DFT results

Crystal & Space group & System & Theory & Result \\
\hline
Pb2ZrTiO6 & Pmm2 & +1.5% biaxial strain in the (010) plane, other dimensions held & DFT-PBEsol & mean distance to the nearest neighbour 2.038 Å; shortest distance from Zr to its first shell of neighbours 1.968 Å; longest distance from Zr to its first shell of neighbours 2.360 Å \\
In$_{5}$PAs$_{2}$Sb$_{2}$ & R3m, rhombohedral & under biaxial strain of +2% in the (0001) plane, other dimensions fixed & DFT-PBE & mean distance to the nearest neighbour 2.729 Å; shortest distance from P to its first shell of neighbours 2.595 Å; longest distance from P to its first shell of neighbours 2.733 Å \\
GeBi$_{3}$SbTe$_{7}$ & P3m1, trigonal & under biaxial strain of -4.5% in the (0001) plane, other dimensions fixed & rev-vdW-DF2 & mean distance to the nearest neighbour 3.000 Å; shortest distance from Bi to its first shell of neighbours 3.025 Å; longest distance from Bi to its first shell of neighbours 3.203 Å \\
GeTaVS$_{6}$ & - & sheet, uniaxially strained in-plane by +3%, normal to a shortest lattice vector & DFT (LDA) & mean distance to the nearest neighbour 2.360 Å; height between the outermost atoms 2.763 Å; shortest distance from Ge to its first shell of neighbours 2.402 Å; longest distance from Ge to its first shell of neighbours 2.460 Å; transverse strain in the plane -0.653 % \\